Computed values

* ordered Mg$_{0.75}$Zn$_{0.25}$O [Pmmm]: r²SCAN average on-site force constant of Mg 184 N/m, average on-site force constant of Zn 152 N/m, average on-site force constant of O 185 N/m
* CaLaMgAl$_2$Si$_3$O$_{12}$(OH) [P2$_1$/m]: r²SCAN average on-site force constant of Ca 125 N/m, average on-site force constant of La 181 N/m, average on-site force constant of Mg 173 N/m, average on-site force constant of Al 337 N/m, average on-site force constant of H 244 N/m, average on-site force constant of Si 745 N/m
* ThTi$_2$O$_6$ [C2/c]: r²SCAN average on-site force constant of Th 232 N/m, average on-site force constant of Ti 353 N/m, average on-site force constant of O 197 N/m
* In$_3$SbS$_2$ [Pmn2$_1$]: r²SCAN+rVV10 average on-site force constant of In 70 N/m, average on-site force constant of Sb 99 N/m, average on-site force constant of S 55 N/m
* MnAl$_2$Te$_4$ [I$\bar{4}$2m]: r²SCAN+rVV10 average on-site force constant of Mn 93 N/m, average on-site force constant of Al 130 N/m, average on-site force constant of Te 108 N/m
* K$_5$CuSb$_2$ [R$\bar{3}$m]: r²SCAN+rVV10 average on-site force constant of K 24 N/m, average on-site force constant of Cu 77 N/m, average on-site force constant of Sb 69 N/m
* AgSb$_2$TeSe$_3$ [R$\bar{3}$m]: r²SCAN+rVV10 average on-site force constant of Ag 62 N/m, average on-site force constant of Sb 81 N/m, average on-site force constant of Te 67 N/m, average on-site force constant of Se 78 N/m
* monoclinic Ba$_2$CoSi$_2$O$_7$: r²SCAN+U average on-site force constant of Ba 97 N/m, average on-site force constant of Co 207 N/m, average on-site force constant of Si 730 N/m, average on-site force constant of O 278 N/m
* double perovskite Gd$_2$ZnTiO$_6$: r²SCAN average on-site force constant of Gd 210 N/m, average on-site force constant of Zn 136 N/m, average on-site force constant of Ti 333 N/m, average on-site force constant of O 174 N/m
* BaCaZnBi$_2$ [Cmc2$_1$]: r²SCAN+rVV10 average on-site force constant of Ba 51 N/m, average on-site force constant of Ca 65 N/m, average on-site force constant of Zn 54 N/m, average on-site force constant of Bi 81 N/m
* Ag2InGaTe4 [I-42m]: r²SCAN+rVV10 average on-site force constant of Ag 57 N/m, average on-site force constant of In 105 N/m, average on-site force constant of Ga 116 N/m, average on-site force constant of Te 113 N/m
* Mg$_2$HgZnSe$_4$ [I$\bar{4}$2m]: r²SCAN+rVV10 average on-site force constant of Mg 101 N/m, average on-site force constant of Hg 69 N/m, average on-site force constant of Zn 98 N/m, average on-site force constant of Se 120 N/m
* InSiSe$_3$ [P$\bar{3}$1m]: r²SCAN+rVV10 average on-site force constant of In 95 N/m, average on-site force constant of Si 262 N/m, average on-site force constant of Se 123 N/m
* Sn3TeSe8 [R-3m]: r²SCAN+rVV10 average on-site force constant of Sn 137 N/m, average on-site force constant of Te 134 N/m, average on-site force constant of Se 94 N/m
* NaNbO$_2$ [P6$_3$/mmc]: r²SCAN average on-site force constant of Na 87 N/m, average on-site force constant of Nb 504 N/m, average on-site force constant of O 213 N/m
* TiFe$_6$Ge$_6$ [P6/mmm]: r²SCAN average on-site force constant of Ti 99 N/m, average on-site force constant of Fe 182 N/m, average on-site force constant of Ge 139 N/m
* Na$_3$Eu(CO$_3$)$_3$ [Ama2]: r²SCAN average on-site force constant of Na 50 N/m, average on-site force constant of Eu 215 N/m, average on-site force constant of C 887 N/m, average on-site force constant of O 384 N/m
* InSnMoO$_6$ [P4$_2$nm]: r²SCAN+U average on-site force constant of In 273 N/m, average on-site force constant of Sn 387 N/m, average on-site force constant of Mo 474 N/m, average on-site force constant of O 222 N/m
* NiPdO3 [R-3]: r²SCAN+U average on-site force constant of Ni 197 N/m, average on-site force constant of Pd 586 N/m, average on-site force constant of O 235 N/m
* Gd$_2$MoO$_3$(SeO$_3$)$_3$ [P$\bar{1}$]: r²SCAN average on-site force constant of Gd 198 N/m, average on-site force constant of Mo 808 N/m, average on-site force constant of Se 523 N/m, average on-site force constant of O 230 N/m
* Na$_2$PtH$_6$ [Fm$\bar{3}$m]: r²SCAN average on-site force constant of Na 32 N/m, average on-site force constant of Pt 581 N/m, average on-site force constant of H 103 N/m
* Na3AgO2 [Ibam]: r²SCAN average on-site force constant of Na 64 N/m, average on-site force constant of Ag 151 N/m, average on-site force constant of O 116 N/m
* SmPS [Pnma]: r²SCAN average on-site force constant of Sm 138 N/m, average on-site force constant of P 151 N/m, average on-site force constant of S 120 N/m
* CoAl$_3$ [Pnma]: r²SCAN average on-site force constant of Co 181 N/m, average on-site force constant of Al 134 N/m
* NiAlS$_2$ [I2$_1$2$_1$2$_1$]: r²SCAN average on-site force constant of Ni 92 N/m, average on-site force constant of Al 195 N/m, average on-site force constant of S 182 N/m
* (H$_3$O)BF$_4$ [P$\bar{1}$]: r²SCAN+rVV10 average on-site force constant of H 239 N/m, average on-site force constant of B 596 N/m, average on-site force constant of O 759 N/m, average on-site force constant of F 226 N/m
* RbLuSe$_2$ [R$\bar{3}$m]: r²SCAN+rVV10 average on-site force constant of Rb 38 N/m, average on-site force constant of Lu 119 N/m, average on-site force constant of Se 94 N/m
* MnCr2F8 [I-42m]: r²SCAN+U average on-site force constant of Mn 132 N/m, average on-site force constant of Cr 426 N/m, average on-site force constant of F 141 N/m
* BaTb$_2$NiO$_5$ [Immm]: r²SCAN+U average on-site force constant of Ba 83 N/m, average on-site force constant of Tb 249 N/m, average on-site force constant of Ni 249 N/m, average on-site force constant of O 155 N/m
* V2SiO5 [Fddd]: r²SCAN+U average on-site force constant of V 315 N/m, average on-site force constant of Si 718 N/m, average on-site force constant of O 293 N/m
* BaSrMgWO6 [F-43m]: r²SCAN average on-site force constant of Ba 138 N/m, average on-site force constant of Sr 69 N/m, average on-site force constant of Mg 163 N/m, average on-site force constant of W 643 N/m, average on-site force constant of O 204 N/m
* Tl6TeO6 [R-3]: r²SCAN average on-site force constant of Tl 52 N/m, average on-site force constant of Te 597 N/m, average on-site force constant of O 146 N/m